Crystal, Symmetry, System, Method, Remark, Result
kotulskite (palladium monotelluride), P6_3/mmc, "Ir at the Pd position (IrPd), site fraction 1/16", MS-PBEl, doubtful: it includes the strain energy of another functional's geometry, substitution energy E_sub 0.91 eV
ordered ZrMo0.25W0.75Si, C2/m, -, DFT (r2SCAN), doubtful: the cell and its end members may not have kept one structure, "E_mix (ref. ZrMoSi and ZrWSi, both I4/mmm) 0.25 meV atom⁻¹"
intermetallic Fe2Co3Pd3, P3m1, -, DFT (r2SCAN), -, transverse elastic wave velocity in the polycrystal 2.476 km/s; θ_D from the mean sound velocity 352.7 K
intermetallic NbRh5, Cmmm, "(100) surface, 5.7 Å slab", HISS, -, electronic DOS in a window of about ±0.2 eV centered on the Fermi energy 0.987 states/eV per atom
Ba4Mg4Ag4AlGa3, R3m, -, DFT (PBEsol), -, volume per atom 27.6 Å3/atom
ordered Sc0.2In0.8N, -, "(100) thin film, approx. thickness: 7 Å, orientation: {310} (parent cubic basis), substitution: Al for outermost In", hybrid DFT (HSE06), -, calculated band gap E_g 1.05 eV
barium strontium tungsten oxide (Ba2SrWO6), C2/m, -, DFT (PBEsol), -, ΔE_f -2.83 eV/atom
WMo3N2, P-4m2, "neutral N interstitial, 24-atom cell, from the pure elements", hybrid DFT (HSE06), doubtful: it includes the strain energy of another functional's geometry, E_form -0.39 eV